Calculated properties

Cs₂TlInTe₂ in Pm, (1,1) superlattice by SevenNet-0 (machine-learned potential) (remark: doubtful: it relaxed to a cell whose proportions differ from the given one's by over 8%) → G_VRH 5.50 GPa, Young's modulus (Voigt–Reuss–Hill average) 14.14 GPa, Voigt-Reuss-Hill Poisson ratio ν_VRH 0.286, polycrystalline longitudinal sound velocity 1.991 km/s, transverse acoustic velocity vT in polycrystalline form 1.089 km/s, ΘD (elastic) 98.04 K